Calculated properties

r²SCAN predicts that a film, in (010) orientation, of Sc2Pt3Si2 (with a thickness of about 13 Å) has a computed Eg of 0.00 eV.